- gas-phase reaction SiCl3CH3 → CH3 + SiCl3: r2SCAN+rVV10//PBE0-D3(BJ) (remark: not checked against measurements) reaction enthalpy at 298 K 362.6 kJ/mol
- orthorhombic Pca2_1 HfO$_2$:Y (6.25% of cation sites) with compensating vacancies on 1.56% and additional uncompensated vacancies on 1.56% of the O sites, stress-free, one quasi-random Hf30Y2O62 cell: r2SCAN+rVV10 (remark: not checked against measurements) mean static permittivity (at fixed strain) 21.1, mean optical permittivity 4.85, static permittivity along the long axis a (at fixed strain) 18.7, static permittivity along b (at fixed strain) 22.5, static permittivity along the polar axis c (at fixed strain) 22.3
- polar orthorhombic (Pca21) HfO2 with Ca on 6.25% of the cation sites and Mo on 6.25% of the cation sites, stress-free, one quasi-random Hf28Ca2Mo2O64 cell, uniform polarization reversal with oxygen crossing the cation planes, through Pbcm: HSE06 on r2SCAN+rVV10 geometries computed band gap (at the transition state) 3.10 eV
- a free-standing (011) film of 8 cation layers cut from polar orthorhombic (Pca21) HfO2, polar axis c, with 2 × (F⁻ added on the positive face and O replaced by F on the negative face) per 37 Å² cell: r2SCAN+rVV10 (remark: not checked against measurements; it may have no barrier to the lower form; only metastable) mean bond length in cation layer 1 (counted from the polarization's positive face) 2.074 Å, mean bond length in cation layer 2 (counted from the polarization's positive face) 2.125 Å, mean bond length in cation layer 3 (counted from the polarization's positive face) 2.125 Å, mean bond length in cation layer 4 (counted from the polarization's positive face) 2.139 Å, mean bond length in cation layer 5 (counted from the polarization's positive face) 2.145 Å, mean bond length in cation layer 6 (counted from the polarization's positive face) 2.138 Å
- gaseous Rh(PF3)3, name: tris(trifluorophosphine)rhodium: ωB97M-V//ωB97X-D3(BJ) Rh 4d share of the extra electron's orbital in the relaxed anion 54 %, P 3p share of the extra electron's orbital in the relaxed anion 19 %, P 3s share of the extra electron's orbital in the relaxed anion 13 %, F 2p share of the extra electron's orbital in the relaxed anion 8 %, share of the extra electron's orbital in the relaxed anion that lies outside the free atoms' occupied shells 6 %, root-mean-square radius of the extra electron's orbital in the relaxed anion 1.7 Å
- molybdenum disilicide (MoSi$_2$) (I4/mmm), freestanding 1.17-nm-thick (001)-oriented thin film, 9 atomic layers, both faces Si-terminated and cut 1.29 Å above the next Mo layer, with 9.7 F atoms/nm² adsorbed in an ordered layer on the top face: r2SCAN (remark: this method missed its lab check on elements' work functions) work function (mean of the top and bottom faces) 5.58 eV
- reactant complex (RC) for TiBr$_4$ + (CH$_3$)$_3$CNH$_2$ → Ti((CH$_3$)$_3$CNH)Br$_3$ + HBr (protolysis, gas phase), singlet: PW6B95-D3(BJ)//ωB97X-D3(BJ) (remark: not checked against measurements) enthalpy at 298 K relative to the separated reactants -62.3 kJ/mol
- reaction MoO$_2$ClBr(g) + e⁻ → MoO$_2$Br⁺(g) + Cl(g) + 2e⁻: B2GP-PLYP-D3(BJ)//ωB97X-D3(BJ) (remark: not checked against measurements) thermochemical threshold energy at 0 K 13.28 eV
- S_Nb in NbSi$_2$(10$\bar{1}$2) (Si-terminated, site depth 1.2 Å), S relaxes off the site: rev-vdW-DF2 (remark: metastable, as the impurity lies lower away from the site) height of S above the clean surface's top atoms 0.13 Å, displacement of S from the lattice site 1.85 Å, distance from S to the nearest Si 2.20 Å, distance from S to the nearest Nb 2.63 Å, Bader charge of S -0.95 e, largest displacement of a host atom 1.15 Å
- clean alpha-Al$_2$O$_3$ (0001), ordered monolayer of the amine C18H39N (R-NH2 → RNH2*, R = octadecyl), 5.11 molecules per nm², 1 per cell: rev-vdW-DF2 (remark: this kind of calculation missed its lab check) monolayer thickness (from the uncoated surface's top atom to the molecules', not counting H) 21.9 Å
- a free-standing (110) film of 8 cation layers cut from monoclinic (P21/c) ZrO2, at -3% biaxial strain, bare: r2SCAN+rVV10 (remark: this method missed its lab check) change from the bulk in the spacing between cation layers 1 and 2 (counted from the surface, mean of both faces) -14.8 %, change from the bulk in the spacing between cation layers 2 and 3 (counted from the surface, mean of both faces) 7.5 %, change from the bulk in the spacing between cation layers 3 and 4 (counted from the surface, mean of both faces) -5.0 %, change from the bulk in the spacing between cation layers 4 and 5 (counted from the surface, mean of both faces) 3.0 %
- polar orthorhombic ZrO$_2$ (space group Pca2_1) with 6.25% of the cations replaced by Al and 3.12% by W, stress-free, one quasi-random Zr29Al2WO64 cell: PBEsol mean static permittivity (at fixed strain) 29.2, static permittivity along the long axis a (at fixed strain) 21.8, static permittivity along b (at fixed strain) 31.3, static permittivity along the polar axis c (at fixed strain) 34.6
- N$_2$H$_4$* dissociation to NH$_2$NH* + H* on NH/Mo(110) with 7.1 NH species/nm², 1.12 nm² cell: harmonic transition-state theory on optB88-vdW//rev-vdW-DF2 (remark: the same calculation in rev-vdW-DF2 missed its lab check on clean surfaces' barriers; the layer has a lower arrangement that the search missed; the layer rearranges into a higher form than its reference, and a lower one may exist; the search may have missed a lower arrangement of the layer; any barrier to entering the layer is left out) log10 of the reaction probability per collision from the gas (300 °C, if the layer doesn't block it) -0.3
- a-Si$_3$N$_4$ surface bearing 4.3 NH$_2$ groups and 4.3 NH groups per nm², reaction [C5HF6O2]* + Mo(CO)6 → [C5HF6O2]Mo(CO)5* + CO at a full inhibitor layer of hexafluoroacetylacetone (enol) (bound by Hhfac + NH2* → C5HO2F6* + NH3; 1.7 per nm²), 1.16 nm² cell, gas at 10 Pa: transition-state theory on optB88-vdW//r2SCAN+rVV10 (remark: not checked against measurements; its edge-sharing tetrahedra may be unusually reactive; one patch of a glass that a learned potential made; the slab has a lower form; with estimated vibrations) Arrhenius activation energy of the reaction from the adsorbed state (250 °C) 1.67 eV, log10 of the rate constant of the reaction from the adsorbed state in s⁻¹ (250 °C) -3.8, log10 of the reverse rate constant in s⁻¹ (250 °C) 7.1, log10 of the reaction probability per collision (250 °C) -15.1
- amorphous oxide with a metal composition of In:Ga:Zn = 5:1:3, O atom (of a hydroxyl; neighbours Zn at 1.91 Å (which has 4 O), Zn at 1.97 Å (4 O), Zn at 2.12 Å (5 O); H at 1.007 Å; 1.01 Å from the defect) at interstitial H (charge -1; as a hydroxyl; nearest metals Zn at 2.5 Å, Zn at 2.6 Å, Zn at 2.6 Å, In at 2.9 Å and In at 2.9 Å): LAK ΔSCF on r2SCAN geometries (remark: a learned potential made the glass; metals trap two of the electrons, and in HSE06 such forms are almost never as stable as charge +1; includes a lasting rearrangement of the glass; without the cell's charged background, about 0.2 eV higher per unit of positive charge) core-level O 1s binding-energy shift (relative to its element's mean in the defect-free film) 0.99 eV
- a free-standing (010) film of 4 cation layers cut from polar orthorhombic (Pca21) Hf0.5Zr0.5O2, polar axis c, Hf and Zr in alternate planes, with 2 H2O taken up on each face per 27 Å² cell: one-shot HSE06 on r2SCAN+rVV10 orbitals and geometries (remark: not checked against measurements; sensitive to the arrangement of H; the k-mesh can miss a band edge) electron affinity (from the bulk band edge, mean of both faces) 1.96 eV
- gas-phase reaction Zn(CF3)Cl → Zn(CF3) + Cl: CCSD(T)//PBE0-D3(BJ) bond dissociation enthalpy at 298 K 443.1 kJ/mol
- am-In$_2$O$_3$, O atom (bonded to 3 In at 2.08 to 2.14 Å), defect-free, quenched sample 2: r2SCAN with semicore states (remark: such values missed their lab check; a learned potential made the glass) quadrupole coupling C_Q of ¹⁷O 5.52 MHz
- Si–O bond cleavage in Si(OSiH$_3$)$_3$-OH (SiO$_2$ cluster model) by HF$_2$⁻ and NH$_4$⁺ in aqueous solution, 3 further explicit waters, etchant at 1 mol/L, its parts already together, an alternative to the lowest path found, associative path: LC-ωPBE-D3(BJ)/SMD//B3LYP-D4 (remark: this method missed its lab check) Gibbs energy barrier at 25 °C (largest rise from the reactants or any minimum reached first) 61.6 kJ/mol
- gas-phase EI fragmentation pathway HfClBr$_2$ + e⁻ → HfClBr + Br⁺ + 2e⁻: r2SCAN-D4//ωB97X-D3(BJ) (remark: not checked against measurements) thermochemical threshold energy at 0 K 16.56 eV
- gaseous IrCp(C2Me2)(CO)⁻, doublet, rearranged, anion of: (2-butyne)(carbonyl)(cyclopentadienyl)iridium: ωB97X-D3(BJ) zero-point energy 4.797 eV
- hydroxylated α-cristobalite SiO$_2$(101) (single silanols, 4.9 OH/nm²), C atom (in C9H23HfN3; bonded to 3 H and N; C-N 1.45 Å; one of 2 alike) of the adsorbed product of the step O-Hf(NEtMe)3* + H → O-Hf(NEtMe)2(NMeCHMe)* + H2 (earlier: Hf(NEtMe)4 binds at O-H and loses NEtMe as HNEtMe), coverage 0.61 per nm²: r2SCAN ΔSCF on r2SCAN+rVV10 geometries (remark: not checked against measurements; the product may have lower forms) core-level C 1s binding-energy shift (relative to C bonded to 3 H and N in gaseous Hf(NEtMe)4) -0.14 eV, initial-state part of the C 1s shift (relative to C bonded to 3 H and N in gaseous Hf(NEtMe)4) 0.29 eV, final-state (screening) part of the C 1s shift (relative to C bonded to 3 H and N in gaseous Hf(NEtMe)4) -0.43 eV
- the reaction CH3NH2* → CH2NH2* + H* on Co/Si-terminated CoSi2(110): rev-vdW-DF2 (remark: not checked against measurements) reaction energy (each species adsorbed separately) 0.09 eV
- amorphous In-Ga-Zn oxide (In:Ga:Zn = 2:1:1), O atom (bonded to 2 In and 1 Ga; 2.49 Å from the defect) at interstitial H (charge -1; as H on metal; nearest metals Zn at 1.7 Å, Zn at 1.8 Å, In at 2.1 Å, In at 3.1 Å and In at 3.3 Å): LAK on r2SCAN geometries (remark: such values missed their lab check; a learned potential made the glass; usually not the lowest form at this charge) quadrupole coupling C_Q of ¹⁷O 4.28 MHz